formula; symmetry; functional; V/N [Å3/atom]
TaMoS4; Pm; PBE+D3(BJ); 18
TiSi3C4; P3m1; PBEsol; 11
Ir2PtCoSi4; Pm; LDA; 13
LaAl2Pb2; P-3m1; PBE; 29